[r²SCAN+rVV10//rev-vdW-DF2] adsorbed CH₃CH(CH₃)NC(CH₃)N on θ-CuAl₂(101) with mixed Al/Cu termination (remark: the same calculation in rev-vdW-DF2 missed its lab check): ΔE_f (vs. CH₄(g), NH₃(g), H₂(g)) = 3.61 eV
[RPBE//rev-vdW-DF2] O-precovered Ru(0001) (13.8 O per nm²) with adsorbed NH₂, supercell area of 1.02 nm² (remark: the same calculation in rev-vdW-DF2 missed its lab check on clean surfaces; the layer rearranges into a higher form than its reference, and a lower one may exist): formation energy with NH₃(g) and H₂(g) as reference states = 1.22 eV, weakening of adsorption relative to the clean surface (positive if weaker) = 1.40 eV
[HISS] oxygen on the arsenic site near the Al₂O₃/In₀.₅Ga₀.₅As(001) interface (As-terminated In₀.₅Ga₀.₅As), 4.4 Å into the In0.5Ga0.5As from interface 1, the upper As-terminated (001) face of In0.5Ga0.5As against Al2O3, at a site bonded to 2 Ga + 2 In, Fermi level at the VBM of In0.5Ga0.5As, against O2 molecules and grey As (remark: one site in one model; not checked against measurements): E_form(q = +1) = -0.64 eV, E_form(q = 0) = 0.15 eV
[hybrid DFT (HSE06)] interstitial O in non-crystalline Ga-Zn oxide of metal ratio Ga:Zn = 1:1, site that relaxes to a peroxide ion in charge state 0, with one O bonded to two Ga at 1.92 and 1.93 Å and the second O to two Zn at 2.04 and 2.13 Å, E_F = E_CBM, μ referenced to ½O₂ (remark: a learned potential made the glass; not checked against measurements, and a related check on crystals missed; one site in one model; may include the glass's own relaxation; includes a lasting rearrangement of the glass): E_form, charge state -2 = -1.86 eV
[optB88-vdW//rev-vdW-DF2] Ni(NO)(ads) on the mixed Ni–Si termination of NiSi(010) (unit cell edges b < a < c) (remark: the same calculation in rev-vdW-DF2 missed its lab check): ΔE_f [Ni(s), NH₃(g), H₂O(g), H₂(g) reference] = 1.60 eV
[rev-vdW-DF2] CH₃CCHC adsorbed on the Al-terminated Ni₂Al₃(101̄1) surface (remark: this method missed its lab check): formation energy with CH₄(g) and H₂(g) as reference states = 3.59 eV
[HISS] interstitially incorporated O close to where an amorphous HfO₂ film meets a single layer of MoS₂, 5.5 Å into the amorphous HfO2 from interface 1, bonded to 1 Hf + 1 O at charge +1, bonded to 3 Hf at charge -2, Fermi level at the VBM of monolayer MoS2, against O2 molecules (remark: one site in one model; not checked against measurements): E_form(q = +1) = 1.17 eV, E_form(q = 0) = 1.09 eV
[r²SCAN+rVV10//rev-vdW-DF2] H(ads) on Mo(110) precovered with acac (C5H7O2) at 1.7 ligands/nm², 1.75 nm² cell, acac: acetylacetonate (remark: the same calculation in rev-vdW-DF2 missed its lab check on clean surfaces; the search may have missed a lower arrangement of the layer): H₂(g)-referenced formation energy = -0.91 eV
[hybrid DFT (HSE06)] a Si vacancy near the interface of HfO2 on Si(001), 1.7 Å into the Si from interface 1, the upper (001) face of Si against HfO2, at a site bonded to 4 Si, Fermi level at the VBM of Si, against Si (remark: one site in one model; the defect moves or rebonds away from this site; includes a wider rearrangement of the stack; not converged with the cell's size; not checked against measurements): E_form(q = 0) = 2.44 eV
[hybrid DFT (HSE06)] interstitial O near the interface of amorphous Al2O3 on amorphous SiO2, 2.6 Å into the amorphous Al2O3 from interface 1, bonded to 1 Al + 1 Si at charge +1, bonded to 1 Al + 1 Si at charge -2, Fermi level at the VBM of amorphous Al2O3, against O2 molecules (remark: one site in one model; includes a wider rearrangement of the stack; the defect moves or rebonds away from this site; not converged with the cell's size; its depth differs with its charge; not checked against measurements): E_form(q = -1) = 2.52 eV
[hybrid DFT (HSE06)] O-vacancy defect near the interface between Al₂SiO₅ and GaN(0001), depth 2.6 Å in a-Al₂SiO₅ from interface 1 with the Ga face (0001) of GaN, site with 2 Si neighbours, E_F = E_V(GaN), referenced to isolated O₂ molecules (remark: one site in one model; a nearby site is lower; a lower state of another sort isn't counted; not checked against measurements): E_form(q = 0) = 5.49 eV
[rev-vdW-DF2] AlH(dmap) adsorbed on Al/Cu-terminated η2-CuAl(001) (axes b < c < a), dmap: 1-dimethylamino-2-propoxide (remark: this method missed its lab check): formation energy referenced to solid Al and gas-phase CH₄, H₂O, NH₃ and H₂ = 1.52 eV
[HISS] vacancy on the C site near the Al₂O₃-on-4H-SiC(0001) interface, 1.4 Å into the 4H-SiC from interface 1, the Si face, (0001), of 4H-SiC against Al2O3, at a site bonded to 4 Si, Fermi level at the VBM of 4H-SiC, against graphite (remark: one site in one model; not checked against measurements): E_form(q = 0) = 4.93 eV, E_form(q = -1) = 8.51 eV, E_form(q = -2) = 11.61 eV
[DFT (r2SCAN)] interstitial H atom in the vicinity of the a-HfO₂/a-SiO₂ interface, amorphous HfO₂ layer, 1.8 Å away from interface 1, bonded to 1 oxygen when the charge is +1 and to 2 hafnium when it is -1, Fermi level at the top of the valence band of amorphous HfO₂, with respect to H₂ molecules (remark: one site in one model; the H stays a proton, with its electrons on the stack's own atoms; not converged with the cell's size; not checked against measurements): E_form(q = 0) = 1.70 eV
[hybrid DFT (HSE06)] Sn on Ga's site near the interface of amorphous HfO2 on amorphous InGaZnO4, 1.1 Å into the amorphous InGaZnO4 from interface 1, at a site bonded to 5 O, Fermi level at the VBM of amorphous InGaZnO4, against grey Sn and α-Ga (remark: one site in one model; a lower state of another sort isn't counted; a hybrid's energy for a metal is a doubtful reference; not checked against measurements): E_form(q = +1) = -1.56 eV
[r²SCAN+rVV10//rev-vdW-DF2] adsorbed SiH₂CH₃ on the Si-terminated (110) surface of Mo₃Si at a preadsorbed Si coverage of 17.7 atoms nm⁻², supercell area of 1.35 nm² (remark: the same calculation in rev-vdW-DF2 missed its lab check on clean surfaces; the search may have missed a lower arrangement of the layer): ΔE_f (vs. CH₄(g), SiH₄(g), H₂(g)) = -0.47 eV, weakening of adsorption relative to the clean surface (positive if weaker) = 0.73 eV
[hybrid DFT (HSE06)] O_i near the Al₂O₃/GaN(0001) interface, 3.8 Å into the amorphous Al2O3 from interface 1, the Ga face, (0001), of GaN against Al2O3, bonded to 2 Al + 1 Ga at charge 0, bonded to 2 Al + 1 Ga at charge -2, Fermi level at the VBM of GaN, against O2 molecules (remark: one site in one model; includes a wider rearrangement of the stack; the defect moves or rebonds away from this site; not checked against measurements): E_form(q = -2) = 2.53 eV
[r²SCAN+rVV10//rev-vdW-DF2] Al(CH3)2 adsorbed on Al-terminated RuAl(100) precovered with 1.9 PF3 per nm², 1.07 nm² cell (remark: the same calculation in rev-vdW-DF2 missed its lab check on clean surfaces): ΔE_f (vs. Al(s), CH₄(g), H₂(g)) = 0.35 eV, weakening of adsorption relative to the clean surface (positive if weaker) = -0.53 eV
[r²SCAN+rVV10//rev-vdW-DF2] atomic H adsorbed on Ni-terminated δ-Ni2Si(100) (axes b < a < c) precovered with 7.6 CH3 per nm², 1.05 nm² cell (remark: the same calculation in rev-vdW-DF2 missed its lab check on clean surfaces; the search may have missed a lower arrangement of the layer): H₂(g)-referenced formation energy = -0.15 eV, weakening of adsorption relative to the clean surface (positive if weaker) = 0.19 eV
[DFT (r2SCAN)] V_O near the SiO₂/polar-face 4H-SiC interface (model 3), interface 2 of a-SiO₂ with the carbon face, (0001̄), of 4H-SiC, depth 4.4 Å in the SiO₂, site bonded to 2 Si, E_F at VBM(4H-SiC), chemical potential from isolated O₂ (remark: one site in one model; not checked against measurements): E_form(q = +2) = 7.13 eV, E_form(q = +1) = 7.19 eV, E_form(q = 0) = 5.39 eV
[HISS] interstitial H near the interface of Si3N4 on the polar faces of GaN, 2.5 Å into the GaN from interface 2, the N face, (000-1), of GaN against Si3N4, bonded to 1 N at charge +1, bonded to 2 Ga at charge -1, Fermi level at the VBM of GaN, against H2 molecules (remark: one site in one model; the H stays a proton, with its electrons on the stack's own atoms; not checked against measurements): E_form(q = 0) = 1.64 eV
[optB88-vdW//rev-vdW-DF2] CH2C(O)CHC(O)O adsorbed on Pt(111) (remark: the same calculation in rev-vdW-DF2 missed its lab check): ΔE_f (vs. CH₄(g), H₂O(g), H₂(g)) = 5.51 eV
[DFT (r2SCAN)] substitutional zinc (Zn_Hf) near the interface in an amorphous HfO₂-on-In₃GaZn₂O₈ stack, both layers amorphous, site 0.9 Å deep on the a-HfO₂ side of interface 2, coordinated by 8 O, E_F = E_VBM(a-In₃GaZn₂O₈), μ_Zn and μ_Hf from bulk hcp Zn and hcp Hf (remark: one site in one model; includes a wider rearrangement of the stack; not checked against measurements): E_form(q = +1) = 9.08 eV, E_form(q = 0) = 9.23 eV
[rev-vdW-DF2] atomic Nb on NbSi₂(101̄2), Si termination, precovered by 9.8 Si per nm², supercell area of 1.53 nm² (remark: this method missed its lab check on clean surfaces; the surface itself rearranges): formation energy relative to Nb(s) = -0.92 eV, weakening of adsorption relative to the clean surface (positive if weaker) = -1.22 eV